DFT results

transition-state theory on optB88-vdW//r2SCAN+rVV10 (no better than guessing on published processes) predicts that the initial uptake of SiH4 with no inhibitor on bare Si(100), with buckled dimers (p(2×2)) versus amorphous Si3N4 with 4.3 NH2 and 4.3 NH per nm² (p$_{precursor}$ = 10 Pa) (remark: r2SCAN+rVV10 missed its lab check on sticking probabilities; first steps on ideal surfaces, not a film's selectivity; one patch of a glass that a learned potential made; the limits are for a further step that takes 1 s or no time; the slab has a lower form; this approach missed its lab check on selectivity; uptake on Si3N4 may be too low) has a lower bound on log10 of the ratio of the uptake rate on bare Si to that on Si$_{3}$N$_{4}$ at 600 °C of 6.6 and a log10 uptake rate ratio (bare Si/Si$_{3}$N$_{4}$, 600 °C, upper bound) of 7.7.